First-principles data

| Compound | Case | Theory | Remark | Mean initial-state Ti 2p binding energy shift relative to the electrode-interior average [eV] | Minimum initial-state Ti 2p binding energy minus the mean value inside the electrode [eV] | Highest Ti 2p binding energy shift without final-state screening, with zero at the mean line in the electrode interior [eV] |
|---|---|---|---|---|---|---|
| m-HfO₂(001) with TiN(111) top and bottom electrodes | model's 17 Ti atoms bonded to three N and two O in the electrode in a stack | PBEsol on r2SCAN geometries | atoms' shifts narrowly missed their lab check; one small model of the interface | -0.26 | -0.47 | -0.09 |